Formula	Symmetry	System	Method	Remark	Result
zircon (ZrSiO₄)	-	La_Zr–Hᵢ, charge +2, spin 1, about C1 symmetry, nucleus: O with 1 Si at 1.64 Å and 2 Zr at 2.15 to 2.79 Å, with the most spin	HSE	the defect's images may have set the spin's place	¹⁷O isotropic hyperfine coupling constant -19.9 MHz; uniaxial hyperfine constant b of the oxygen-17 nucleus (A∥ = a + 2b) -51.5 MHz; ¹⁷O quadrupolar coupling constant CQ -11.5 MHz; electric field gradient asymmetry parameter 0.68; Voronoi spin population of the atom 0.641 electrons; s-orbital spin population in the atom's PAW sphere 0.010 electrons
otherwise Cl-covered Ge(001)-2×1	-	reaction GeCl2(g) → GeCl2* (addition to dangling bonds; the Ge atom bridges the two sites) at the two atoms of one dimer (bare Ge and bare Ge), 2.56 nm² cell	r2SCAN+rVV10	-	ZPE(product) − ZPE(separated reactants) 0.05 eV
alpha-cristobalite SiO₂ (101) surface, single silanol coverage 4.9 /nm²	-	reaction O-ZnMe* + O3 → O-Zn(OOOMe)* (oxidant's insertion; following O-H* + ZnMe2 → O-ZnMe* + CH4; the grafted Zn is bonded to one O of the surface), 1.63 nm² slab cell	ωB97M-V//r2SCAN+rVV10	not checked against measurements; a spin crossing wasn't calculated; one determinant describes ozone poorly	transition state energy with respect to the isolated reactants -0.50 eV; reverse barrier height Eb,rev 2.45 eV
gas-phase dissociative electron attachment e⁻ + LaCp2(SiH3) → LaCp2⁻ + SiH3	-	-	B2GP-PLYP-D3(BJ)//ωB97X-D3(BJ)	not checked against measurements; a ground state's spin is unsure	thermochemical reaction threshold ΔE(0 K) 2.19 eV
a shorted capacitor of wurtzite AlN (0001) between Ti-ended TiN(111) electrodes	-	8 cation planes thick, rock-salt TiN strained to fit the film, abrupt single-domain model, with 2/3 N added for each outermost cation at its top interface, polarized away from the top interface	r2SCAN+rVV10	not checked against measurements; an electrode reconstructed	out-of-plane zero-field polarization of the structure at the film center, relative to the layered hexagonal phase 133.4 μC/cm²; electric displacement D at the film center 131.9 μC/cm²; out-of-plane strain at the film center relative to bulk with the same in-plane lattice parameters -0.2 %
α-Al2O3	R-3c	Zn on Al's site, net spin 1 μB at charge 0 and 0 μB at charge -1	HISS	this method missed its lab check	(−/0) defect level above the top of the valence band 1.46 eV; (−/0) defect level below the bottom of the conduction band 7.98 eV
the aqueous cleavage of the Ge-H bond of GeH3-H by OH⁻ with N(CH3)4⁺	-	3 further explicit waters, etchant at 1 mol/L, its parts already together, associative path	ωB97M-V/SMD//B3LYP-D4	this method missed its lab check; a structure keeps a stray imaginary mode	relative electronic energy of TS3 (H transfer, separated reactants set to zero) 69.5 kJ mol⁻¹
IrSi	Pnma, no. 62	molybdenum diffusion via vacancies, substitutional on the Ir site, paired with an Ir vacancy, b < a < c setting	optB86b-vdW on r2SCAN geometries	the same calculation in r2SCAN missed its lab check; an upper bound	activation energy of diffusion at a fixed vacancy concentration 2.59 eV
O interstitial near the amorphous HfO₂/amorphous In₂O₃ interface	-	distance to interface 2 = 0.3 Å, in a-HfO₂, local coordination 1 Hf + 2 O at q = +2, 3 Hf at q = -2	HISS	one site in one model; a metastable level in HSE06; the same calculation in HSE06 missed its lab check	thermodynamic transition level ε(+2/+1) relative to the valence band maximum of amorphous In₂O₃ 1.44 eV
β-Ga₂O₃	C2/m, no. 12	N_O–Zn_Ga, charge +3, at a 4-fold site of Ga and a 3-fold site of O, C1 but nearly Cs symmetry, local vibrational mode: the highest of 2	RPBE at r2SCAN's lattice	its lab check passed, but had no case like this	harm. freq. 984 cm-1
the reaction CH3OH* → CH3* + OH* on Ru(0001) precovered with 1.9 (MeCp) per nm²	-	1.59 nm² cell	harmonic transition-state theory on r2SCAN+rVV10//rev-vdW-DF2	the same calculation in rev-vdW-DF2 missed its lab check on clean surfaces' barriers	log10 kf(200 °C) in s⁻¹ -0.7; log10 kf(300 °C) in s⁻¹ 1.8; log10 kf(400 °C) in s⁻¹ 3.5; base-10 logarithm of the per-site reverse rate constant in s⁻¹ at 300 °C and unit coverages -8.4; log10(sr) at 300 °C, with sr the reactive sticking coefficient without blocking by the layer -8.4
CrSi₂	P6₂22, no. 180	C40 phase, pure shear stress on the (112̄1) plane in the [11̄00] direction	r²SCAN	-	Cauchy shear stress τ under 21% shear deformation 26.0 GPa; Cauchy shear stress τ under 24.5% shear deformation 25.6 GPa; Cauchy shear stress τ under 28% shear deformation 21.2 GPa
amorphous oxide with a metal composition of In:Ga:Zn = 2:1:3	-	O atom (bonded to 1 In, 1 Ga and 2 Zn; 3.87 Å from the defect) at interstitial H (charge -1; as a hydroxyl; nearest metals Zn at 2.4 Å, Ga at 2.4 Å, In at 2.6 Å, In at 2.8 Å and Zn at 3.0 Å)	r²SCAN	not checked against measurements; a learned potential made the glass; metals trap two of the electrons, and in HSE06 such forms are almost never as stable as charge +1; without the cell's charged background, about 0.2 eV higher per unit of positive charge; with the core hole its sign may differ	O 1s binding energy shift in the initial-state approximation, relative to the O mean in the pristine film 0.09 eV; initial-state contribution to the O 1s binding energy shift, referenced to the same atom with no defect present -0.02 eV
gas-phase oxidative addition Pt(CH3)2(cod) + CH3CH2I → Pt(C2H5)(CH3)2(cod)I	-	cod: 1,5-cyclooctadiene	r2SCAN-D4//ωB97X-D3(BJ)	the same calculation in ωB97M-V missed its lab check on activation energies; backside and radical paths weren't searched	enthalpy of the singlet transition state relative to the separated reactants at 298 K 144.7 kJ mol⁻¹
atomic F on the N-terminated ε-TaN(10-11) surface	-	lowest-energy site at a coverage of 1.2 F/nm²	BEEF-vdW on rescaled rev-vdW-DF2 geometries	the same calculation in rev-vdW-DF2 missed its lab check on pure metals	E_ads (F, ref. HF − ½ H₂ gas), negative if exothermic -2.45 eV
ZrHfO₄	Pc, no. 7	Sc_Hf–Y_Zr, polar orthorhombic phase, Hf and Zr in alternate (001) planes, charge -1, spin 1/2, about C1 symmetry, nucleus: Sc with 7 O at 2.11 to 2.33 Å, part of the defect, 2.12 Å from the atom with the most spin	DD-PBE0 on HSE06 geometries	this charge is never the stable one	Voronoi spin population of the atom -0.010 electrons